DFT results

## monoclinic CdC6O2N10H8 [P2_1/c, #14]
hybrid DFT (HSE06) results
calculated minimum direct band gap: 5.98 eV
bandgap calculated with spin–orbit coupling (SOC): 5.97 eV